Simulation summary

formula & space group & system & theory & remark & result \\
\hline
rutile germania & #136 & Cd_Ge center, charge -1, spin 1/2, about D2h symmetry, nucleus: O with 2 Ge at 1.83 to 1.85 Å and 1 Cd at 2.07 Å, 2.07 Å from the atom with the most spin, mean of 4 alike & DD-PBE0 on HSE06 geometries & - & ¹⁷O isotropic hyperfine coupling constant -42.0 MHz; A_dip(¹⁷O) (A∥ = A_iso + 2A_dip) -30.9 MHz; ¹⁷O quadrupole coupling constant 8.47 MHz; ∫(ρ↑ − ρ↓) dV over the atom's Voronoi cell 0.179 electrons \\
monoclinic hafnia & #14 & Lu_Hf–Ta_Hf, charge +1, spin 1/2, about C1 symmetry, nucleus: O with 2 Hf at 2.14 to 2.16 Å and 1 Lu at 2.33 Å, with the most spin & HSE06 & - & ¹⁷O isotropic hyperfine coupling constant -44.4 MHz; A_dip(¹⁷O) (A∥ = A_iso + 2A_dip) -119 MHz; ¹⁷O quadrupole coupling constant -14.4 MHz; electric field gradient asymmetry parameter 0.27; ∫(ρ↑ − ρ↓) dV over the atom's Voronoi cell 0.805 electrons; spin-up minus spin-down s occupation in the atom's PAW sphere 0.011 electrons \\
monoclinic zirconium dioxide & - & Ru_Zr center, charge -3, spin 1/2, about C1 symmetry, nucleus: O with 1 Ru at 1.98 Å and 2 Zr at 1.98 to 2.08 Å, 1.98 Å from the atom with the most spin & HSE06 & this charge is never the stable one & ¹⁷O isotropic hyperfine coupling constant -1.62 MHz; A_dip(¹⁷O) (A∥ = A_iso + 2A_dip) -9.23 MHz; ¹⁷O quadrupole coupling constant -2.11 MHz; electric field gradient asymmetry parameter 0.42; ∫(ρ↑ − ρ↓) dV over the atom's Voronoi cell 0.060 electrons; local p-channel spin population (PAW-sphere projection) 0.034 electrons \\
rutile tin dioxide & - & Pt_Sn center, charge +1, spin 1/2, about D2h symmetry, nucleus: O with 1 Pt at 1.94 Å and 2 Sn at 2.16 Å, 1.94 Å from the atom with the most spin, mean of 2 alike & r2SCAN on HSE06 geometries & in a test radical the isotropic part was over 25% off the all-electron value & ¹⁷O isotropic hyperfine coupling constant -23.6 MHz; A_dip(¹⁷O) (A∥ = A_iso + 2A_dip) -29.9 MHz \\
HZO & #7 & Pt_Hf center, polar orthorhombic phase, Hf and Zr in alternate (001) planes, charge -3, spin 1/2, about C1 symmetry, nucleus: O with 1 Hf at 1.99 Å, 1 Zr at 2.07 Å and 1 Pt at 2.26 Å, 2.26 Å from the atom with the most spin & DD-PBE0 on HSE06 geometries & this charge is never the stable one & ¹⁷O isotropic hyperfine coupling constant -93.1 MHz; A_dip(¹⁷O) (A∥ = A_iso + 2A_dip) -21.4 MHz; ¹⁷O quadrupole coupling constant -3.62 MHz; ∫(ρ↑ − ρ↓) dV over the atom's Voronoi cell 0.135 electrons \\
MgO & Fm-3m & Li on Mg's site next to Ti on Mg's site, charge 0, spin 1/2, about Cs symmetry, nucleus: O with 5 Mg at 2.11 to 2.13 Å and 1 Ti at 2.13 Å, 2.13 Å from the atom with the most spin & PBEsol on HSE06 geometries & - & ¹⁷O isotropic hyperfine coupling constant 1.99 MHz; A_dip(¹⁷O) (A∥ = A_iso + 2A_dip) -3.83 MHz; ¹⁷O quadrupole coupling constant -0.73 MHz; ∫(ρ↑ − ρ↓) dV over the atom's Voronoi cell 0.029 electrons \\
wurtzite zinc oxide & - & S_O–v_Zn, charge -1, spin 1/2, about Cs symmetry, nucleus: O with 3 Zn at 1.89 to 1.90 Å, 3.01 Å from the atom with the most spin, mean of 2 alike & PBEsol on HSE06 geometries & this charge is never the stable one & ¹⁷O isotropic hyperfine coupling constant -14.8 MHz; A_dip(¹⁷O) (A∥ = A_iso + 2A_dip) -16.2 MHz; ¹⁷O quadrupole coupling constant 2.68 MHz; ∫(ρ↑ − ρ↓) dV over the atom's Voronoi cell 0.106 electrons \\
tetragonal hafnium silicate & #141 & P_Si–P_Si, charge +1, spin 1/2, about C1 symmetry, nucleus: O with 1 P at 1.61 Å and 2 Hf at 2.23 to 2.28 Å, 1.61 Å from the atom with the most spin & DD-PBE0 on HSE06 geometries & this charge is never the stable one & ¹⁷O isotropic hyperfine coupling constant -16.4 MHz; A_dip(¹⁷O) (A∥ = A_iso + 2A_dip) -3.96 MHz; ¹⁷O quadrupole coupling constant -5.94 MHz; ∫(ρ↑ − ρ↓) dV over the atom's Voronoi cell 0.023 electrons \\
α-aluminum oxide & - & Y_Al–v_Al, charge 0, spin 1/2, about C1 symmetry, nucleus: O with 3 Al at 1.77 to 1.83 Å, 2.7 Å from the atom with the most spin & HSE06 & a lower, rearranged state exists & ¹⁷O isotropic hyperfine coupling constant -3.75 MHz; A_dip(¹⁷O) (A∥ = A_iso + 2A_dip) -4.18 MHz; ¹⁷O quadrupole coupling constant 3.88 MHz; electric field gradient asymmetry parameter 0.14; ∫(ρ↑ − ρ↓) dV over the atom's Voronoi cell 0.021 electrons; spin-up minus spin-down s occupation in the atom's PAW sphere 0.001 electrons \\
alpha-quartz silica & - & Ir_i center, charge +2, spin 1/2, about C1 symmetry, nucleus: O with 2 Si at 1.61 to 1.62 Å, 3.5 Å from the atom with the most spin & HSE06 & - & ¹⁷O isotropic hyperfine coupling constant -1.55 MHz; A_dip(¹⁷O) (A∥ = A_iso + 2A_dip) -0.98 MHz; ¹⁷O quadrupole coupling constant -5.37 MHz; electric field gradient asymmetry parameter 0.10; ∫(ρ↑ − ρ↓) dV over the atom's Voronoi cell 0.009 electrons; local p-channel spin population (PAW-sphere projection) 0.003 electrons \\
A-lanthana & - & vanadium substituting for La, charge +1, spin 1/2, about Cs symmetry, nucleus: O with 1 V at 1.83 Å and 3 La at 2.41 Å, 1.83 Å from the atom with the most spin & r2SCAN on HSE06 geometries & in a test radical the isotropic part was over 25% off the all-electron value & ¹⁷O isotropic hyperfine coupling constant -3.60 MHz; A_dip(¹⁷O) (A∥ = A_iso + 2A_dip) -9.02 MHz \\
anatase titanium dioxide & #141 & Cr_Ti center, charge 0, spin 1, about C2v symmetry, nucleus: O with 3 Ti at 1.93 to 1.98 Å, 3.8 Å from the atom with the most spin, mean of 4 alike & HSE06 & - & ¹⁷O isotropic hyperfine coupling constant 0.33 MHz; A_dip(¹⁷O) (A∥ = A_iso + 2A_dip) 0.20 MHz; ¹⁷O quadrupole coupling constant -1.28 MHz; electric field gradient asymmetry parameter 0.58; ∫(ρ↑ − ρ↓) dV over the atom's Voronoi cell -0.003 electrons; local p-channel spin population (PAW-sphere projection) -0.002 electrons \\
bixbyite indium(III) oxide & - & Mo_In–v_In, charge +1, spin 1/2, on the In site with 6 O at a mean 2.18 Å and the In site with 6 O at a mean 2.19 Å, about C1 symmetry, nucleus: O with 3 In at 2.16 to 2.30 Å, with the most spin & r2SCAN on HSE06 geometries & this charge is never the stable one; in a test radical the isotropic part was over 25% off the all-electron value & ¹⁷O isotropic hyperfine coupling constant -90.1 MHz; A_dip(¹⁷O) (A∥ = A_iso + 2A_dip) -117 MHz \\
tetragonal zirconium silicate & #141 & N_O–Y_Zr, charge 0, spin 1, about Cs symmetry, nucleus: O with 1 Si at 1.58 Å, 1 Zr at 2.16 Å and 1 Y at 2.38 Å, 2.61 Å from the atom with the most spin & HSE06 & - & ¹⁷O isotropic hyperfine coupling constant -3.00 MHz; A_dip(¹⁷O) (A∥ = A_iso + 2A_dip) -2.88 MHz; ¹⁷O quadrupole coupling constant -3.03 MHz; electric field gradient asymmetry parameter 0.56; ∫(ρ↑ − ρ↓) dV over the atom's Voronoi cell 0.043 electrons; spin-up minus spin-down s occupation in the atom's PAW sphere 0.001 electrons \\
tetragonal STO & - & Os_Ti center, charge +1, spin 3/2, about C1 symmetry, nucleus: O with 1 Os at 1.93 Å, 1 Ti at 2.05 Å and 2 Sr at 2.66 to 2.76 Å, 1.93 Å from the atom with the most spin, mean of 2 alike & PBEsol on HSE06 geometries & some of the distortion may be the host's own & ¹⁷O isotropic hyperfine coupling constant -0.69 MHz; A_dip(¹⁷O) (A∥ = A_iso + 2A_dip) 4.10 MHz; ¹⁷O quadrupole coupling constant -3.45 MHz; ∫(ρ↑ − ρ↓) dV over the atom's Voronoi cell 0.171 electrons \\
beta-gallium(III) oxide & - & C_O–Fe_Ga, charge +1, spin 2, on the Ga site with 6 O at a mean 2.00 Å and the O site with 3 Ga at a mean 1.87 Å, about Cs symmetry, nucleus: O with 3 Ga at 1.87 to 2.09 Å and 1 Fe at 2.01 Å, 2.01 Å from the atom with the most spin & PBEsol on HSE06 geometries & may be spin-contaminated & ¹⁷O isotropic hyperfine coupling constant -9.30 MHz; A_dip(¹⁷O) (A∥ = A_iso + 2A_dip) -3.27 MHz; ¹⁷O quadrupole coupling constant -2.24 MHz; ∫(ρ↑ − ρ↓) dV over the atom's Voronoi cell 0.092 electrons \\